Simulation summary

1. Hg$_{3}$S$_{2}$Te (space group Cc, #9): the study of doping limits (r2SCAN+rVV10, against HSE06's band edges) n-type dopability limit below the conduction-band minimum (CBM) -0.84 eV, p-type doping limit above the VBM 0.08 eV